amorphous 34.2In₂O₃–44.3SnO₂–21.5HfO₂ (mol%) / r²SCAN (remark: a learned potential made the glass) / total dielectric constant (electronic + ionic) 15.582
amorphous 76Al₂O₃–24Y₂O₃ (mol%) / r²SCAN (remark: a learned potential made the glass) / total dielectric constant (electronic + ionic) 11.287